Calculated properties

Q: What does DD-PBE0 on HSE06 geometries give for Be on Al's site next to a vacancy of Al in wurtzite AlN (P63mc) (charge -1, spin 3/2, about Cs symmetry, nucleus: Al with 4 N at 1.87 to 1.89 Å, 5.02 Å from the atom with the most spin) (remark: a state with opposed spins is lower; the ground state is unsure; the sign means little, as η is near 1)?
A: The quadrupole coupling constant CQ(²⁷Al) is -2.91 MHz.